DFT results

Crystal, Symmetry, Case, Method, Specific surface energy [J/m2]
zabuyelite (Li2CO3), C2/c, (10-2) surface, r²SCAN, 0.35
HoIn15Sb16, #8, (010) surface, r2SCAN+rVV10, 0.49
Pb5TeS4, R-3m, (10-17) surface, r2SCAN+rVV10, 0.41
NSbTi3, #63, (131) surface, r²SCAN, 1.39